Computed values

Formula & Method & ΔE_f [eV/atom] & experimental value \\
\hline
δ-dinickel silicide & vdW-DF-cx & -0.58 & formation enthalpy -139 kJ/mol \\